free-standing SnO₂ in the rutile structure (P42/mnm, (110) slab, thickness = 6 cation layers), 2×1 lateral cell, bare surfaces / r2SCAN+rVV10 (remark: not checked against measurements) / surface stress along the cell's 6.40 Å edge (positive if tensile): 3.07 N/m / surface stress perpendicular to the cell's 6.40 Å edge (positive if tensile): -0.82 N/m / magnitude of the shear surface stress along the cell's 6.40 Å edge: 0.00 N/m